{"compound": "hydroxyl-covered (0001) face of alpha-Al2O3 bearing 15.3 bridged OH groups per square nanometre", "system": "C atom (in a molecule with no bond to the surface; bonded to 2 H, N and C; one of 8 alike) of intact adsorbed Hf(NEt2)4, surface concentration Γ = 0.73 nm⁻²", "method": "PBEsol ΔSCF on r2SCAN+rVV10 geometries", "remark": "its lab check passed, but had no case like this", "C 1s binding energy (referenced to the vacuum level of the adsorbate-free surface, calibrated to one measured line) [eV]": 289.91}